PBEsol+D3 gives tetragonal Li4SeS (#123) (remark: doubtful: it includes the strain energy of another functional's geometry) an energy relative to the composition-weighted average of Li2S and Li2Se in their Fm-3m forms of 6.765 meV per atom.